At the HSE06 level, Sc2AlN3 in P-3m1 shows a computed E_gap of 1.43 eV.
According to PBE+D3(BJ), ScSbSe2Te in R3m has a computed E_gap of 0.28 eV.
At the GW (G₀W₀@PBE) level, monoclinic Ag2CO3 (-0.8% uniaxial strain along [010]) shows a computed E_gap of 1.76 eV. When unstrained Ag2CO3 (monoclinic, P21/m) is measured, the band gap is 2.5 eV.
At the HSEsol level, SrZrO3 in Pnma (+0.75% uniaxial strain along [010]) shows a computed E_gap of 5.29 eV.
At the BLYP level, Al4NP3 in R3m (on the lattice of Ga4NP3) shows a computed E_gap of 0.52 eV.
According to PBE+U, Li2CrO4 in Cmcm has a computed E_gap of 2.55 eV.
At the HSE03 level, CuAu-ordered Ga0.5Al0.5As in P-4m2 shows a computed E_gap of 1.76 eV.
At the revTPSS level, GaP in P-6m2 (at 1.5 GPa) shows a computed E_gap of 0.75 eV. Experiment gives GaP (zincblende, F-43m) at ambient pressure a band gap of 2.25 eV (300 K).
At the MS2 level, Bi2O2Se in I4/mmm (+4.5% uniaxial strain along [001]) shows a computed E_gap of 0.64 eV.
According to LAK, HfZrGe2O8 in I-4 has a computed E_gap of 4.75 eV.
At the HSE06@PBE level, SrI2 in Pnma (-0.75% uniaxial strain along [100]) shows a computed E_gap of 4.73 eV.
At the optB88-vdW level, CePbGa2O6 in R32 (-2.25% uniaxial strain along [0001]) shows a computed E_gap of 0.00 eV.